* AlB2-type YB2: r2SCAN meta-GGA field gradient Vzz (Y) -0.27 ×10²¹ V/m², field gradient's asymmetry (Y) 0.00, field gradient Vzz (B) 0.32 ×10²¹ V/m², field gradient's asymmetry (B) 0.00, quadrupole coupling size (B) 0.311 MHz, highest NQR line (B) 0.156 MHz
* CeCaLi2S4 (P2/m): r2SCAN meta-GGA theoretical least direct gap 1.19 eV
* BaMgAu5Si2 (P4/mmm): r2SCAN meta-GGA states at Fermi level with spin-orbit coupling 0.32 per eV per atom
* SrPdAl (P4/nmm): r2SCAN meta-GGA shear modulus 13.5 GPa, Young's modulus 35.9 GPa, Poisson ratio 0.33, density 5.02 g/cm³, hydrostatic bulk modulus 30.6 GPa, universal anisotropy index 3.2